When tetragonal AlGaN4Sc2 in P4/mmm is calculated with MACE-MPA-0 (machine-learned potential), the bulk modulus is 198 GPa.
We ran r²SCAN+D3(BJ) on Na3Li3Cl4Br2 in C2/m (remark: doubtful: it includes the strain energy of another functional's geometry) and found that its mixing enthalpy with respect to Immm Li3Cl2Br and Immm Na3Cl2Br is 17.87 meV per atom.
When the orthorhombic HILi2O(001) surface in Pnma (9.9 Å film) is calculated with PBE, the surface energy per unit area is 0.19 J/m^2.
We ran HSE06 on the monoclinic ordered Hf0.5Ti0.5O2(100) surface in P21 (4.9 Å film) and found that its E_vac − E_VBM is 8.42 eV.